formula & symmetry & system & theory & remark & result \\
\hline
interstitial Ca in amorphous Si$_4$O$_5$N$_2$ & - & charge state q = 0, arithmetic mean over cells & r²SCAN & a learned potential made the glass & q$_{Bader}$(Ca) at the starting point of migration 1.65 e; total magnetisation at the starting point of the migration path 0 μ_B; distance from Ca to its nearest atom at the start of migration 2.28 Å; E$_{strain}$(IS) of the amorphous host, migration 5.22 eV \\
Rh & Fm-3m & Ca on Rh's site at the intrinsic stacking fault on (111) & r²SCAN & - & net atomic charge of Ca from Bader analysis, site nearest the fault plane 1.19 e; nearest-neighbor distance of Ca on the site nearest the fault plane 2.747 Å; QTAIM charge of Ca at a site remote from the fault 1.20 e; Ca nearest-neighbour distance far from the fault plane 2.741 Å; relaxation volume far from the fault 7.4 Å³ \\
interstitial Ca in a-SiN:H with 20 at.% H & - & charge state q = 0, arithmetic mean over cells & r²SCAN & the glass is a bond-switching model; the guest binds to a flaw of the glass in some cells & q$_{Bader}$(Ca) at the starting point of migration 1.58 e; total magnetisation at the starting point of the migration path 0 μ_B; distance from Ca to its nearest atom at the start of migration 2.26 Å; E$_{strain}$(IS) of the amorphous host, migration 5.12 eV \\
single Ca impurity atom in H-free SiOC glass with 9% C & - & q = 0, average of the lowest-energy sites of the cells & r²SCAN & the glass is a bond-switching model & Ca Bader charge 1.62 e; total magnetisation 0 μ_B \\
calcium fluoride CaF$_2$ & Fm-3m & vacancy-vacancy pair (VCa–VF), charge -1, atom: Ca with 8 F at 2.25 to 2.42 Å, 3.8 Å from the defect & r²SCAN & - & ground-state Bader charge of Ca 1.69 e; change in Ca Bader charge relative to the perfect crystal 0.00 e \\
one Ca atom on unsupported monolayer h-BN with one missing N atom & - & as adsorbed, incident from above & r2SCAN+rVV10 & - & Ca Bader charge 0.87 e; Hirshfeld-partitioned spin magnetization on Ca 0.78 μ_B; total magnetisation 1 μ_B; d$_{min}$(Ca–B) 2.57 Å; d$_{min}$(Ca–N) 2.62 Å \\
Ru & P63/mmc & Ca on Ru's site at the top of the slip by 1/3[-12-10] on (10-10) & r²SCAN & - & net atomic charge of Ca from Bader analysis, site nearest the fault plane 1.18 e; nearest-neighbor distance of Ca on the site nearest the fault plane 2.571 Å; QTAIM charge of Ca at a site remote from the fault 1.14 e; Ca nearest-neighbour distance far from the fault plane 2.737 Å; relaxation volume far from the fault 8.1 Å³ \\
one Ca atom on free-standing monolayer 1H-WSe2 with one W vacancy & - & where it lands from above & r2SCAN+rVV10 & - & Ca Bader charge 1.46 e; Hirshfeld-partitioned spin magnetization on Ca 0.00 μ_B; total magnetisation 0 μ_B; d$_{min}$(Ca–Se) 2.66 Å \\
Ca interstitial in amorphous SiBCN with an H content of 8% & - & charge state q = 0, arithmetic mean over cells & r²SCAN & the glass is a bond-switching model & Q$_{Bader}$(Ca) at the saddle point of the migration path 1.60 e; transition-state total magnetic moment for migration 0 μ_B; NN distance of Ca (migration transition state, TS) 2.26 Å; elastic strain energy of the glass network at the migration transition state 3.67 eV \\
an extra Ca atom in amorphous Si3N4 & - & charge +2, mean over cells' lowest sites & r²SCAN & a learned potential made the glass; the guest binds to a flaw of the glass in some cells & Ca Bader charge 1.56 e; total magnetisation 0 μ_B \\
BN & F-43m & Ca_B at the (111) CTB, rotational twin, charge state -1 & r²SCAN & - & net atomic charge of Ca from Bader analysis, site nearest the fault plane 1.30 e; nearest-neighbor distance of Ca on the site nearest the fault plane 1.952 Å; QTAIM charge of Ca at a site remote from the fault 1.30 e; Ca nearest-neighbour distance far from the fault plane 1.953 Å \\
gallium nitride GaN & P6$_3$mc & Ca_Ga at the (0001) extrinsic stacking fault, net charge -1 e & r²SCAN & - & net atomic charge of Ca from Bader analysis, site nearest the fault plane 1.43 e; nearest-neighbor distance of Ca on the site nearest the fault plane 2.21 Å; QTAIM charge of Ca at a site remote from the fault 1.44 e; Ca nearest-neighbour distance far from the fault plane 2.216 Å \\
Ta & Im-3m & Ca_Ta at the (112) CTB, with an in-plane translation away from the ideal structure & r²SCAN & - & net atomic charge of Ca from Bader analysis, site nearest the fault plane 1.10 e; nearest-neighbor distance of Ca on the site nearest the fault plane 2.936 Å; QTAIM charge of Ca at a site remote from the fault 1.10 e; Ca nearest-neighbour distance far from the fault plane 2.975 Å; relaxation volume far from the fault 8.4 Å³ \\